the sublimation Zn2(C5H15N2Si)2(Et)2(s) → Zn2(C5H15N2Si)2(Et)2(g) (C5H15N2Si has SMILES CN(C)[N-][Si](C)(C)C), molecular crystal, space group P-1, 1 formula unit per primitive cell, an ordered model of a disordered crystal
functional: rev-vdW-DF2
remark: this method missed its lab check on differences between like compounds; this functional's sublimation energies depend on the pseudopotentials
electronic sublimation energy (no vibrational corrections): 129.6 kJ/mol
sublimation enthalpy at 298 K from the static energy with a −2RT correction: 124.6 kJ/mol
cohesive energy of the crystal relative to unrelaxed molecules: 132.3 kJ/mol
ΔE_relax (isolated molecule, crystal geometry → optimized geometry): -2.8 kJ/mol

a 5-atom Mo cluster on hydroxylated monoclinic HfO2(-111), with 2.3 terminal OH and 2.3 bridging OH per nm², lowest form found, unreacted with the surface
functional: GGA-PBEsol
remark: the same calculation in r2SCAN+rVV10 missed its lab check; rests on an intact structure that is metastable against reacting with the surface; a cluster reacted with the surface in this method; the flat form isn't level
per-atom dissociation energy of the supported cluster into isolated adatoms: 2.46 eV
E_detach (one atom to an isolated adatom): 2.98 eV
excess energy per atom relative to the bulk metal: 2.66 eV
average energy per atom needed to remove all atoms of the cluster from the surface to vacuum as free atoms: 4.46 eV
energy cost of dividing into two surface-bound clusters with 3 and 2 atoms: 3.56 eV

CH2_ad → CH_ad + H_ad on Al-terminated γ-TiAl (110)
functional: r2SCAN+rVV10//rev-vdW-DF2
remark: the same calculation in rev-vdW-DF2 missed its lab check; the slab's lower magnetic state isn't used
transition-state energy relative to the adsorbed reactant: 0.48 eV

O-vacancy defect in an a-In-Ga-O film composition of In:Ga = 1:2 (atomic), 180-atom sample no. 2, Fermi level at the conduction band minimum, against ½O2
functional: r²SCAN
remark: a learned potential made the glass; not checked against measurements; corrected for the glass's own relaxation
formation energy at the most stable site in charge state +2: 2.44 eV

gas-phase reaction TiCl3(OH) → TiCl3 + OH
functional: CCSD(T)//PBE0-D3(BJ)
remark: not checked against measurements
DH_298 (bond dissociation enthalpy): 430.4 kJ/mol

Al2Au (Fm-3m, cubic), carbon incorporated on the aluminum sublattice (CAl)
functional: r²SCAN
remark: not checked against measurements
formation energy above that of the most favorable C site, at the Au-rich extreme where the formation energy of a native defect falls to zero: 1.73 eV
formation energy above that of the most favorable C site, at the Al-rich extreme where the formation energy of a native defect falls to zero: 3.85 eV
E_f − E_f,min for C sites at mid-range chemical potentials: 2.46 eV

Mn substituting for Al at the Σ3 (111)[1-10] symmetric tilt grain boundary in CsCl-type NiAl, 7.04 solute atoms per nm²
functional: DFT-LDA
magnetic moment at the Mn solute site: 3.29 μ_B

aqueous oxidation of the Si-Si bond of Si(OH)-Si across the dimer of a nine-atom cage cut from Si(100) and capped with H (a cluster model of silicon) by H2O2, 3 further explicit waters, etchant at 1 mol/L, multistep oxidation
functional: LC-ωPBE-D3(BJ)/SMD//B3LYP-D4
remark: this method missed its lab check
ΔG of the reactant complex vs. separated reactants (25 °C): 23.1 kJ/mol
ΔG(INT) vs. separated reactants (adduct, 25 °C): 82.2 kJ/mol
ΔG(isolated reactants → TS2) at 25 °C (Si-O formation, Si-Si and O-O cleavage and 2 H transfers in TS2): 109.7 kJ/mol
G(product complex) − G(separated reactants) at 25 °C: -480.7 kJ/mol

aqueous-phase addition reaction [MoO4]²⁻ + C2H2O4 → [MoO3(C2O4)(H2O)]²⁻, ligand, in any protonation state: oxalate
functional: ωB97M-V/SMD//B3LYP-D4 with 12 explicit outer waters
remark: not checked against measurements, and ωB97M-V/SMD's mean absolute error on binding constants is 1.8 log units
log10(Keq) at T = 25 °C: 9.1
ΔG°_rxn(25 °C): -51.8 kJ/mol

antipolar Pbca phase of Hf0.5Zr0.5O2 with 3.12% cation-site Gd and 1.56% anion-site F substitution, stress-free, one quasi-random Zr16Hf15GdO63F cell
functional: HSE06 on r2SCAN+rVV10 geometries
remark: not checked against measurements; 4f levels left out
shift of the highest occupied level from its position in the polar Pca2_1 phase, using anion alignment: -0.12 eV
conduction band minimum relative to that of the polar Pca21 phase (aligned at the anions): -0.16 eV

gas-phase dissociation Pd(allyl)F → PdF + allyl
functional: r2SCAN-D4//ωB97X-D3(BJ)
remark: not checked against measurements
bond cleavage energy at 0 K: 3.01 eV

alpha-Al2O3 (R-3c, rhombohedral), phosphorus incorporated on the oxygen sublattice (PO), net spin 0 μB at charge +5 and 1 μB at charge +4
functional: r²SCAN
remark: it has rearranged away from the named sites; an unsure charge correction; such values missed their lab check
E_rel (q = +5, from the q = +4 geometry): 1.29 eV
Huang–Rhys S of the final charge state +5 after a vertical transition at the geometry of charge state +4: 20
effective phonon frequency ħΩ for charge state +5 in the +5/+4 configuration coordinate diagram: 55 meV
E_rel (q = +4, from the q = +5 geometry): 1.26 eV
Huang–Rhys S of the final charge state +4 after a vertical transition at the geometry of charge state +5: 19
effective phonon frequency ħΩ for charge state +4 in the +5/+4 configuration coordinate diagram: 57 meV

an interstitial O2 molecule in amorphous In-Ga-Zn oxide (In:Ga:Zn = 1:2:1)
functional: HSE06 (relaxed in HSE06)
remark: a learned potential made the glass; not checked against measurements, and a related check on crystals missed
standard deviation over sites beside voids of the effective correlation energy U: 0.34 eV

gas-phase cleavage of the parent ion CCl2I⁺ into the fragment ion CClI⁺ and atomic Cl
functional: ωB97M-V//ωB97X-D3(BJ)
remark: not checked against measurements
energy of dissociation at 0 K: 3.84 eV

dissociative electron attachment to gas-phase BH2(SiH3) forming SiH3⁻ and BH2
functional: B2GP-PLYP-D3(BJ)//ωB97X-D3(BJ)
remark: not checked against measurements
Eth (thermochemical, 0 K): 2.33 eV

O vacancy near the monoclinic-HfO2(001)/amorphous-SiO2 interface, 6.2 Å into the amorphous SiO2 from interface 1, at a site bonded to 2 Si
functional: HSE
remark: one site in one model; one charge is only metastable; includes a wider rearrangement of the stack; not converged with the cell's size; this method missed its lab check; includes rebonding
configuration coordinate displacement ΔQ for the +2/+1 transition: 17.9 amu^½ Å

gaseous SiMe2(NMe2)2, name: bis(dimethylamino)dimethylsilane
functional: binary-encounter-Bethe (BEB) theory on Hartree-Fock orbitals with an ωB97M-V threshold
remark: not checked against measurements
kiz (Maxwellian, Te = 2 eV): 6.8e-16 m³/s
kiz (Maxwellian, Te = 3 eV): 4.8e-15 m³/s
kiz (Maxwellian, Te = 5 eV): 3e-14 m³/s
kiz (Maxwellian, Te = 10 eV): 1.6e-13 m³/s

MoCl2 adsorbed on C-precovered Mo(110) with 5.3 C atoms per nm², 1.12 nm² cell
functional: optB88-vdW//rev-vdW-DF2
remark: the same calculation in rev-vdW-DF2 missed its lab check on clean surfaces; the surface itself rearranges; the layer has a lower arrangement that the search missed
reaction energy of formation from solid molybdenum, gaseous HCl and gaseous H2: -3.31 eV
change in adsorption energy relative to the clean surface (positive = weaker binding): -0.22 eV

H–Si(100)(2×1) with one Si–H bond per dimer atom, band of the umbrella of CH3 bonded to C (one mode per cell) at the reacting site after the step Si-H* + Si(nPr)(OMe)3 → Si-Si(nPr)(OMe)2* + MeOH, 1.2 nm² cell
functional: GGA-PBEsol
remark: not checked against measurements; the product may have lower forms
IIR per cell (E ⊥ surface): 2.2 km/mol

rutile (100) TiO2/ZrO2 SL, 2 and 2 cation planes in turn, stress-free, space group Pc, the ideal rutile cell's axes
functional: DFT-LDA
remark: not checked against measurements; the cell is polar, so this may be a frozen ferroelectric's response; undoped rutile TiO2 comes out much too soft
point-charge polarization with formal ionic charges: 20.4 μC/cm²

single copper adatom on Ru(0001) whose surface layer is a quarter Cr
functional: GGA-PBEsol
remark: the added element's arrangement is assumed
d_min(adatom–Ru) at the saddle point of the lowest-energy hopping path: 2.42 Å
saddle-point height over the outermost atom of the clean surface, lowest-energy hopping path: 1.97 Å
Bader charge at the saddle point of the lowest-barrier hop: 0.02 e
unsigned Hirshfeld spin moment of the adatom in the transition state for the easiest hop: 0.00 μ_B

an isolated pair of neutral In and Ir atoms, lowest electronic state found, classical scattering by the repulsive part of the potential, In striking Ir at rest, by laboratory energy
functional: scalar-relativistic r2SCAN
remark: not checked against measurements
elastic stopping cross section at 160 eV: 413 eV Å²
elastic stopping cross section at 479 eV: 816 eV Å²
elastic stopping cross section at 1597 eV: 1570 eV Å²
elastic stopping cross section at 4792 eV: 2670 eV Å²

reaction W(CH3C(CH2)(CH3)N)* → W* + CH3C(CH2)(CH3)N* on Si-terminated tetragonal WSi2(112)
functional: rev-vdW-DF2
remark: this method puts whole depositions too far uphill
reaction energy relative to isolated adsorbed species, without coadsorbate interactions: 0.52 eV

gamma''-Ni3Nb (I4/mmm, tetragonal), r2SCAN structure
functional: PBEsol + Boltzmann transport with a constant relaxation time
remark: the same calculation in r2SCAN missed its lab check on Hall coefficients for a constant mean free path
ordinary low-field Hall coefficient RH for B ∥ a at 295 K (negative for electrons): 0.869 ×10⁻¹⁰ m³/C
normal Hall coefficient at 295 K in a weak magnetic field parallel to c (negative for n-type conduction): 3.51 ×10⁻¹⁰ m³/C
orientation-averaged normal Hall coefficient at 295 K (low field, negative for n-type conduction): 1.75 ×10⁻¹⁰ m³/C